[r2SCAN+rVV10] bare In0.5Ga0.5As(110), etch step *Ga + *AsH2 + HF(g) → *Ga-F + AsH3(g) (HF turning AsH2 into AsH3, with its F going to Ga; once the site has reacted with 2 HF), 1.46 nm² cell (remark: the alloy is an ordered stand-in; the saddle covers only a later part of the step; charges from the smooth valence density): atoms-in-molecules charge on the reacting arsenic atom in the transition structure = 0.27 e, atoms-in-molecules charge on the reacting indium atom in the transition structure = 0.95 e, atoms-in-molecules charge on the reacting gallium atom in the transition structure = 1.20 e, atoms-in-molecules charge on the reacting fluorine atom in the transition structure = -0.73 e, atoms-in-molecules charge on the reacting hydrogen atom in the transition structure = 0.43 e
[ωB97X-D3(BJ)] the gas-phase abstraction Al(CH3)3 + CF3 → Al(CH2)(CH3)2 + CHF3: reaction entropy change ΔS at 298 K and a pressure of 1 bar = 3.6 J/(mol K), zero-point energy correction to the reaction enthalpy = 2.2 kJ/mol
[PBEsol ΔSCF on r2SCAN+rVV10 geometries] HfO2(001) (monoclinic, clean surface), Ta atom (in C10H30N5Ta; bonded to 5 N, and to O of the surface) of reacted Ta(NMe2)5 (split into C8H24N4Ta (on Hf and O) and C2H6N (on Hf)), coverage = 0.95/nm2 (remark: its lab check passed, but had no case like this; the surface is metastable, as it has a lower form; includes a rearrangement of the slab; its calibration, in a metal, may not carry over; other products may be lower; less sure for a transition metal in a compound): E_B(Ta 4f7/2) (adsorbate-free surface E_vac = 0, calibrated to one experimental line) = 30.19 eV
[HSE06 on r2SCAN geometries] indium zinc oxide (amorphous, 5 In per 1 Zn), O atom (of a hydroxyl; neighbours Zn at 1.98 Å (which has 4 O), Zn at 2.12 Å (5 O), In at 2.21 Å (6 O); H at 1.026 Å; 1.03 Å from the defect) at interstitial H (charge +1; as a hydroxyl; nearest metals Zn at 2.5 Å, Zn at 2.5 Å, In at 2.7 Å, In at 2.7 Å and In at 2.8 Å) (remark: such values missed their lab check; a learned potential made the glass; the sign means little, as η is near 1): electric quadrupole coupling constant C_Q of the O-17 nucleus = 3.52 MHz, EFG asymmetry parameter η = 0.80